First-principles data

compound  system  method  remark  final-state energy with products adsorbed, relative to reactants at infinite separation [eV]
HfO$_{2}$($\bar{1}$11) (monoclinic, hydroxylated, terminal OH 2.3/nm², bridging OH 2.3/nm²)  reaction BuSH → SBu* + H* (by S-H scission; BuSH = butanethiol), in-plane cell area 1.31 nm²  HSE06-D3(BJ)//r²SCAN+rVV10  not checked against measurements  -1.35
amorphous SiO2 with 4.1 OH per nm²  reaction O-H* + MoCl5 → O-MoCl4* + HCl at a full inhibitor layer of (dimethylamino)dimethyl(octyl)silane (bound by SiMe2(nOct)(NMe2) + H* → SiC10H23* + C2H7N; 2.8 per nm²), 1.45 nm² cell  HSE06-D3(BJ)//r²SCAN+rVV10  not checked against measurements; one patch of a glass that a learned potential made; the slab has a lower form  2.35